Calculated properties

In2PAs (R3m), (11-20) surface, 10.7 Å film / r²SCAN / theoretical smallest direct gap 1.108 eV
zinc-blende AlP (F-43m) / GW (G0W0@PBE) / theoretical band gap 2.2 eV [measured: band gap = 2.45 eV (zincblende, 298 K, indirect)]
zinc tungsten oxide (P2/c, no. 13), (001) slab, thickness t = 10.0 Å / PW91 / ionization potential 7.6 eV
Hf₂ZrSe₄S₂, nanosheet / PBEsol / ionization potential 5.6 eV
WMo₃SSe₇ (P3m1, no. 156), Ta at the Mo position (site 1 of 3), 1 in every 9 substituted / rev-vdW-DF2 (remark: doubtful) / net spin moment of the cell 0.171 μB / largest spin moment on one atom 0.044 μB
gallium monoarsenide, Ge at the Ga position, 1 in every 16 substituted / PET-OMat-S+D3(BJ) (machine-learned potential) / substitution energy 1.0 eV
Sr2FeH6 (Fm-3m), (111) surface, 4.3 Å film / TPSS (remark: doubtful: it includes the strain energy of another functional's geometry) / surface energy 0.5 J/m²
intermetallic NbWMo (P3m1, no. 156) / TPSS / density of states within about 0.4 eV of the Fermi level 0.491 states/eV per atom
Ge₂Si₃ (P1̄, no. 2), Sb at the Si position (next to 3 Ge and 1 Si), 1 in every 18 substituted / optB88-vdW / theoretical widest gap near the Fermi level 0.477 eV / theoretical gap between filled and empty levels 0.000 eV
ScTaGe4 (F222), (110) surface, 8.8 Å film / MACE-MPA-0 (machine-learned potential) / surface energy 1.4 J/m²
θ-Al₂Cu, (101) slab, thickness t = 5.6 Å / PBEsol / work function 4.5 eV
Ta₂NbC₃ (tantalum niobium carbide) (P3̄m1, no. 164) / PBE / density of states within about 0.2 eV of the Fermi level 0.309 states/eV per atom
barium yttrium niobate, (110)-cut slab, t ≈ 9 Å, outermost O atoms replaced with Se / HSE06 / theoretical band gap 0.0 eV
Pd4Si3Ge (Pm) / PET-OMAD-S (machine-learned potential) / bulk modulus 153 GPa
AlBN₂, (112̄0)-cut slab, t ≈ 7 Å, outermost N atoms replaced with Sb / rev-vdW-DF2 / ionization potential 5.0 eV
bismuth oxyselenide (I4/mmm, no. 139), (101) slab, thickness t = 11.1 Å / PBE0@PBE / electron affinity 2.7 eV